Simulation summary

When Sb substituting for Ti in HfTiSe4 (space group P-3m1) (1 in 4) is calculated with PBE (remark: doubtful: it includes the strain energy of another functional's geometry), the ΔE_sub is 3.08 eV.
We ran PBEsol on an As-on-P substitution (As_{P}) (next to 6 Os and 3 Zr) in ZrOsP (space group P31m, trigonal) (1 in 9) and found that its ΔE_sub is 1.12 eV.
We ran PBEsol on Ni substituting for Si in SrSi2 (space group P4132) (1 in 16) and found that its ΔE_sub is -0.32 eV.
We ran PBE+D3(BJ) on a Se-on-Te substitution (Se_{Te}) (site 1 of 6) in BiSb5Te6 (space group P3m1, trigonal) (1 in 18) (remark: doubtful) and found that its ΔE_sub is -0.13 eV.
We ran PBE on a Sb-on-Si substitution (Sb_{Si}) in LiSi2N3 (space group Cmc21, orthorhombic) (1 in 12) and found that its ΔE_sub is 6.45 eV.
When a Ga-on-Si substitution (Ga_{Si}) in Li4Rh2HgSi (space group R3m, rhombohedral) (1 in 4) is calculated with LDA, the ΔE_sub is 0.43 eV.
When a Si-on-Sb substitution (Si_{Sb}) in In2AlAs2Sb (space group P3m1, trigonal) (under -1.6% of biaxial strain in the (0001) plane (on the ordered crystal's own axes), 1 in 4) is calculated with r²SCAN (remark: doubtful: it includes the strain energy of another functional's geometry), the ΔE_sub is 0.60 eV.
When a Nb-on-Hf substitution (Nb_{Hf}) in HfZrS3Te (space group P3m1, trigonal) (1 in 4) is calculated with PET-OMAD-S (machine-learned potential) (remark: doubtful: it includes the strain energy of another functional's geometry), the ΔE_sub is 2.22 eV.
We ran PBE on O substituting for P (next to 1 B) in Al3B2P2As3 (space group R3m) (1 in 6) and found that its ΔE_sub is -1.53 eV.
When a Sb-on-Si substitution (Sb_{Si}) in CuGa2SiN4 (space group P-6m2, hexagonal) (1 in 4) is calculated with MACE-MPA-0 (machine-learned potential), the ΔE_sub is 3.36 eV.
When a Mn-on-Sn substitution (Mn_{Sn}) in ordered Sn0.5Ge0.5 (space group P3m1, trigonal) (1 in 18) is calculated with LAK (remark: doubtful: it includes the strain energy of another functional's geometry), the ΔE_sub is 1.00 eV.
We ran PBE on Al substituting for Ti in MgB2TiO6 (space group R-3) (1 in 4) and found that its ΔE_sub is 2.52 eV.